Compound & Case & Theory & Remark & Result \\
\hline
the reaction W((CH3)3CN)2(N(CH3)2)* → W((CH3)3CN)(N(CH3)2)* + (CH3)3CN* on Si-terminated tetragonal WSi2(112) & - & optB88-vdW//rev-vdW-DF2 & this method puts whole depositions too far uphill & reaction energy at infinite separation of the adsorbed species -0.59 eV \\
the reaction cyclo[CCHCH(O)CHCHCH]* → cyclo[CCH(O)CHCCHCH]* + H* on W(110) & - & optB88-vdW//rev-vdW-DF2 & not checked against measurements & reaction energy at infinite separation of the adsorbed species 0.27 eV \\
fluorinated monoclinic ZrO2(-111), with 18.0 F per nm² & etch step HBr(g) → Br (on 1 Zr) + H (on 1 O) (HBr splitting its H-Br bond, starting over Zr and O), lateral cell size: 1.33 nm² & RPBE//r2SCAN+rVV10 & not checked against measurements; a surface atom is also pulled from its site; the surface is metastable, as it has a lower form & product energy relative to the separated reactants 0.73 eV \\
the reaction RhCl(PF3)2* + Si* → Rh(PF3)2* + SiCl* on Si-terminated MnP-type RhSi(011) (axes b < a < c) & - & rev-vdW-DF2 & this method puts whole depositions too far uphill & reaction energy at infinite separation of the adsorbed species -0.24 eV \\
loss of the cyclic C(CHCH₃)CHCHCHCH ligand from adsorbed Ru(cyclo-C(CHCH₃)CHCHCHCH) to the Ru(0001) surface, leaving Ru* & - & r2SCAN+rVV10//rev-vdW-DF2 & this method puts whole depositions too far uphill & reaction energy at infinite separation of the adsorbed species -0.49 eV \\
non-crystalline SiO₂ with 4.1 surface OH groups per square nanometer & reaction O-H* + MoOF4 → O-MoOF3* + HF, 1.45 nm² periodic slab model & ωB97M-V//r2SCAN+rVV10 & not checked against measurements; one patch of a glass that a learned potential made; the slab has a lower form & reaction energy from the separated reactants to the adsorbed products -0.73 eV; reaction energy including product desorption, relative to the separated reactants -0.55 eV; reaction energy for desorption of the gaseous product 0.18 eV \\
the reaction Mo(NH2)(CO)4* → Mo(NH2)(CO)3* + CO* on Mo/N-terminated β-Mo2N(001) & - & rev-vdW-DF2 & this method puts whole depositions too far uphill & reaction energy at infinite separation of the adsorbed species -0.30 eV \\
clean TiN(100) surface & reaction RuCp2 → C10H9Ru* + H* (by C-H scission, with the H going to the surface's N; RuCp2 = bis(cyclopentadienyl)ruthenium) at a full inhibitor layer of 3-hexyne (bound by hexyne → C6H9* + ½ H2; 2.8 per nm²), 1.78 nm² periodic slab model & rev-vdW-DF2//r2SCAN+rVV10 & not checked against measurements; a spectator ligand has slipped on or left its metal & reaction energy from the separated reactants to the adsorbed products 2.54 eV \\